DFT results

Calculations on rhombohedral BaSb₂B₂O₇ (R32) with hybrid DFT (HSE06) yield a formation energy from the elements of -2.20 eV atom⁻¹.
Calculations on a two-dimensional structure of orthorhombic WSeTe (Pmmn) (1 layer thick) with r2SCAN+rVV10 yield a formation energy from the elements of -0.26 eV atom⁻¹.
Calculations on tetragonal NiCo₂Rh (P4mm) with DFT (r2SCAN) yield a formation energy from the elements of 0.02 eV atom⁻¹.
Calculations on orthorhombic ordered ZnGa₁.₅Al₁.₅ (Immm) with vdW-DF3-opt2 (remark: doubtful: it includes the strain energy of another functional's geometry) yield a formation energy from the elements of 0.05 eV atom⁻¹.
With DFT-PBEsol, we obtain for hexagonal potassium hafnium fluoride (K₂HfF₆) (P6̄2m) a formation energy from the elements of -3.38 eV atom⁻¹.
Calculations on hexagonal AlZrMg (P6̄2m) with DFT (r2SCAN) yield a formation energy from the elements of -0.25 eV atom⁻¹.
With DFT (LDA), we obtain for rhombohedral Al₃Sc₄N₇ (R3m) (remark: doubtful: it includes the strain energy of another functional's geometry) a formation energy from the elements of -1.94 eV atom⁻¹.
With optB88-vdW, we obtain for tetragonal Sn₂PbSrO₆ (I4̄2m) a formation energy from the elements of -1.99 eV atom⁻¹.
With DFT-PBEsol, we obtain for monoclinic GaCsSe₂ (C2/c) a formation energy from the elements of -0.97 eV atom⁻¹.
With vdW-DF3-opt1, we obtain for rhombohedral In₄ScY₂La (R3̄m) (remark: doubtful: it includes the strain energy of another functional's geometry) a formation energy from the elements of -0.48 eV atom⁻¹.
Calculations on tetragonal Ga₂CuLiSe₄ (I4̄2m) with PBEsol+D3 yield a formation energy from the elements of -0.66 eV atom⁻¹.
With OFR2, we obtain for MoRh3Al2 (P4/mmm) (remark: doubtful: it includes the strain energy of another functional's geometry) a formation energy from the elements of -0.75 eV atom⁻¹.
Calculations on monoclinic SnK₂I₆ (P2₁/c) with DFT (r2SCAN) yield a formation energy from the elements of -1.15 eV atom⁻¹.
Calculations on orthorhombic IrFeB (Fdd2) with r2SCAN+rVV10 (remark: doubtful: it includes the strain energy of another functional's geometry) yield a formation energy from the elements of -0.17 eV atom⁻¹.
With r2SCAN+SOC, we obtain for monoclinic Ga₄AlBN₄BiSb (Cm) a formation energy from the elements of -0.03 eV atom⁻¹.
With hybrid DFT (HSE06), we obtain for orthorhombic Si₂CGe (Fmm2) (remark: doubtful: it includes the strain energy of another functional's geometry) a formation energy from the elements of 0.37 eV atom⁻¹.
With SevenNet-0+D3(BJ) (machine-learned potential), we obtain for YBiO4 (P2/c) a formation energy from the elements of -2.12 eV atom⁻¹.
Calculations on trigonal Zn₂PbSrO₂S₂ (P3m1) with DFT (LDA) yield a formation energy from the elements of -1.58 eV atom⁻¹.
Calculations on ZrSn3TeS7 (Pm) with MACE-MPA-0 (machine-learned potential) (remark: doubtful: it includes the strain energy of another functional's geometry) yield a formation energy from the elements of -0.59 eV atom⁻¹.
With DFT (r2SCAN), we obtain for NaLiMg4In2Se8 (Pm) a formation energy from the elements of -1.22 eV atom⁻¹.
With PET-OMAD-S (machine-learned potential), we obtain for Nb2In5 (P4/mbm) a formation energy from the elements of -0.09 eV atom⁻¹.
Calculations on tetragonal Zn₆AuMn (P4/mmm) with SevenNet-0 (machine-learned potential) (remark: doubtful: it relaxed to a cell whose proportions differ from the given one's by over 8%) yield a formation energy from the elements of -0.09 eV atom⁻¹.
With DFT (r2SCAN), we obtain for lacunar spinel V₄GeSe₈ (F4̄3m) (remark: doubtful: it includes the strain energy of another functional's geometry) a formation energy from the elements of -0.80 eV atom⁻¹.
Calculations on monoclinic Cd₂Ge₂PBiAs₂ (C2) with DFT (r2SCAN) (remark: doubtful: it includes the strain energy of another functional's geometry) yield a formation energy from the elements of -0.06 eV atom⁻¹.